Computed values

[r²SCAN] complex of a regular Si–Si bond and added N close to the Si(001)–SiO2 interface (structural model 3), Si side of interface 1, d = 1.6 Å (remark: one site in one model; the defect moves or rebonds away from this site; its rebonding leaves an atom further out short of a bond; the same calculation in HSE06 missed its lab check): E(+1/-1) − E_V, with E_V of Si = 0.72 eV
[HISS] a Si vacancy near the interface of Si3N4 on Si(001), 1.2 Å into the Si from interface 1 (remark: one site in one model; includes a wider rearrangement of the stack; the carrier is trapped on other atoms nearby; its rebonding leaves an atom further out short of a bond; the same calculation in HSE06 missed its lab check): E(0/-1) − E_V, with E_V of Si = 0.70 eV
[TASK] H_i near the interfaces of HfO2 with a SiO2 interlayer on Si(001), a-HfO2 region, 1.3 Å from interface 3 (second interface of SiO2 with HfO2), 1×O at q = +1, 2×Hf at q = -1 (remark: one site in one model; includes a wider rearrangement of the stack; not converged with the cell's size; the same calculation in HSE06 missed its lab check): E(+1/-1) − E_V, with E_V of Si = 0.09 eV
[TASK] N_Si–H complex near the Si(001)/HfO2 interface, in the silicon layer, 8.2 Å away from interface 2 with HfO2, bottom (001) face (remark: one site in one model; one charge is only metastable; the passivant doesn't stay bonded at the defect; the same calculation in HSE06 missed its lab check): E(+1/0) − E_V, with E_V of Si = -0.76 eV